1. In2Ga2Se3Te (P3m1), As substituting for Se (site 3 of 3), 1 in 12: PET-OMAD-S+D3(BJ) (machine-learned potential) ΔE_sub 1.3 eV
2. CoCuSi2 (Pmc21), substitutional palladium on the cobalt site (Pd_{Co}), 1 in every 8 substituted: PBEsol ΔE_sub 0.4 eV
3. ordered Al0.5Sc0.25In0.25N (R3m), substitutional germanium on the indium site (Ge_{In}), 1 in every 4 substituted: PET-MAD-S 1.6 (machine-learned potential) ΔE_sub 0.6 eV
4. TaNbVN3 (P3m1), Na substituting for Ta, 1 in 4: SevenNet-0 (machine-learned potential) ΔE_sub 1.5 eV
5. altaite (lead(II) telluride), substitutional bismuth on the lead site (Bi_{Pb}), 1 in every 16 substituted: LDA (remark: doubtful: it includes the strain energy of another functional's geometry) ΔE_sub 0.7 eV
6. ZrTi2 (P-6m2), Ta substituting for Zr, 1 in 12: rev-vdW-DF2 (remark: doubtful: it includes the strain energy of another functional's geometry) ΔE_sub 0.2 eV
7. ordered GaTe0.75S0.25 (P1), substitutional iron on the gallium site (Fe_{Ga}) (site 4 of 4), 1 in every 16 substituted: r2SCAN+D3(BJ) ΔE_sub 1.7 eV
8. PdTeSe (P3m1), S substituting for Se, 1 in 9: optB88-vdW ΔE_sub -0.1 eV